Zn2CdMg3Se6 (space group P3m1)
functional: PBEsol
incompressibility: 53 GPa

PbIn2CdO6 (space group R3)
functional: PBEsol
incompressibility: 146 GPa

KRbAs2F8 (space group C2)
functional: r2SCAN
incompressibility: 19 GPa

La2Cu2GeGa (space group P-6m2)
functional: PBEsol
incompressibility: 78 GPa

Au2ScMg (space group P4/mmm)
functional: SOGGA
incompressibility: 100 GPa

HgCs2GeS4 (space group C2)
functional: PBEsol
incompressibility: 25 GPa

TaTiN2 (space group P-3m1)
functional: PBEsol
incompressibility: 312 GPa

RhLiS2 (space group R-3m)
functional: PET-MAD-S 1.6 (machine-learned potential)
incompressibility: 71 GPa

HfTe2 (space group P-3m1)
functional: PET-OMAD-S (machine-learned potential)
incompressibility: 27 GPa

CaPtO3 (space group Cmcm)
functional: PBEsol
incompressibility: 166 GPa

RbAlBr6 (space group P1)
functional: HSE06
incompressibility: 3 GPa

Mo3Ta2 (space group I4/mmm)
functional: EAM (force field)
incompressibility: 228 GPa